First-principles data

1. OH-terminated α-cristobalite SiO2(101) bearing 4.9 single Si–OH groups per square nanometer, C atom (in a molecule with no bond to the surface; bonded to H, O and C) of intact adsorbed benzaldehyde, coverage 0.61 per nm²: PBEsol ΔSCF on r²SCAN+rVV10 geometries (remark: not checked against measurements; less sure, as electrons probably drifted into a level that the hole pulls down) core-level C 1s binding-energy shift (relative to C bonded to H, O and C in gaseous benzaldehyde) 0.18 eV
2. clean α-Al2O3(0001), C atom (bonded to 3 H and C; one of 4 alike) of intact adsorbed SiH2(NEt2)2, coverage 0.73 per nm²: PBEsol ΔSCF on r²SCAN+rVV10 geometries (remark: not checked against measurements; partly dissociated, with a bond stretched by over 18%) core-level C 1s binding-energy shift (relative to C bonded to 3 H and C in gaseous SiH2(NEt2)2) -0.48 eV
3. p(2×2)-O/Ir(111) (0.25 ML, fcc hollow), C atom (in CH; bonded to H, and to O and Ir of the surface) of reacted CH2 (split into CH (on Ir and O) and H (on Ir)), coverage 0.98 per nm²: RPBE ΔSCF on r²SCAN+rVV10 geometries (remark: not checked against measurements; other products may be lower) core-level C 1s binding-energy shift (relative to C bonded to 4 H in gaseous CH4, after adding the adsorbate-free surface's work function) -0.24 eV
4. SiO2 on the polar faces of 4H-SiC (model 3), C atom (bonded to 1 F at 1.43 Å and 3 Si at 1.89 to 1.91 Å; bonded to the added F; 0.7 Å into the 4H-SiC from the interface at the C face (000-1) of 4H-SiC) at a C dangling bond (backed by three Si) with added F (charge 0; at the interface at the C face (000-1) of 4H-SiC) in a stack: r²SCAN ΔSCF on HSE06 geometries (remark: atoms' shifts narrowly missed their lab check; one small model of the interface) core-level C 1s binding-energy shift (relative to the mean line inside the 4H-SiC without the defect) 2.16 eV
5. hydrogen-passivated Si0.5Ge0.5(100)-2×1 surface (one H on each dimer atom), C atom (in CO; bonded to O, and to Si and Ge of the surface) of reacted CO (inserted into a surface Ge-Si bond), coverage 0.82 per nm²: HSE06 ΔSCF on r²SCAN+rVV10 geometries (remark: not checked against measurements; one random arrangement of the alloy; other products may be lower; less sure, as electrons probably drifted into a level that the hole pulls down) core-level C 1s binding-energy shift (relative to C bonded to O in gaseous CO) -6.10 eV
6. (2×2)-O_hcp/Ru(0001) at θ_O = 0.25, C atom (in C2H6NSi; bonded to 3 H and N; one of 2 alike) of reacted SiH3(NMe2) (split into C2H7NSi (on Ru) and 2 × H (on Ru)), coverage 0.99 per nm²: PBEsol ΔSCF on r²SCAN+rVV10 geometries (remark: not checked against measurements; other products may be lower; the hole is probably overscreened in this small cell) core-level C 1s binding-energy shift (relative to C bonded to 3 H and N in gaseous SiH3(NMe2), after adding the adsorbate-free surface's work function) -0.35 eV
7. amorphous InGaZnO4 with 6.9 OH groups/nm², C atom (in a molecule with no bond to the surface; bonded to 2 H and 2 C; one of 2 alike) of intact adsorbed Ru(EtCp)2, coverage 0.86 per nm²: PBEsol ΔSCF on r²SCAN+rVV10 geometries (remark: not checked against measurements; one small patch, and a learned potential made the glass; the surface is metastable, as it has a lower form) core-level C 1s binding-energy shift (relative to C bonded to 2 H and 2 C in gaseous Ru(EtCp)2) -0.44 eV
8. clean NiAl(110), C atom (bonded to 3 H and C) of intact adsorbed EtSH, coverage 1.08 per nm²: PBEsol ΔSCF on r²SCAN+rVV10 geometries (remark: not checked against measurements; the hole is probably overscreened in this small cell; a charge-transfer final state, so the main line may lie higher) core-level C 1s binding-energy shift (relative to C bonded to 3 H and C in gaseous EtSH, after adding the adsorbate-free surface's work function) -0.27 eV